First-principles data

BEEF-vdW gives HfTiPt2Cu2In2 [I-4] a near-Fermi-level density of states (DOS, window half-width ≈ 0.4 eV) of 0.516 states/eV per atom.
TPSS predicts that hexagonal Co6TiGe6 [P6/mmm, No. 191] (under uniaxial strain of -1.5% in the [0001] direction) has a near-Fermi-level density of states (DOS, window half-width ≈ 0.4 eV) of 0.690 states/eV per atom.